Formula; Symmetry; Case; Theory; Remark; Threshold defect concentration (10% decrease in lattice thermal conductivity κ_lat, 300 K) [cm^-3]; Threshold defect concentration (50% decrease in lattice thermal conductivity κ_lat, 300 K) [cm^-3]
α-gallium oxide; R-3c, rhombohedral; Mg(Ga), charge +1, no free-carrier scattering, averaged over directions; PBEsol (partly with r2SCAN force constants) + T-matrix and Boltzmann transport; "the same calculation in r2SCAN missed its lab check on dopants that give free carriers; the defect's scattering is probably a little low"; 6.6e+19; 9.9e+20
hexagonal gallium nitride; -; W(Ga), charge +1, 2 unpaired electrons, no free-carrier scattering, averaged over directions; r2SCAN + T-matrix and Boltzmann transport; "this method missed its lab check on dopants that give free carriers; the defect's scattering is probably a little low; leaves out scattering by the defect's spin or reorientation"; 3.1e+18; 5.6e+19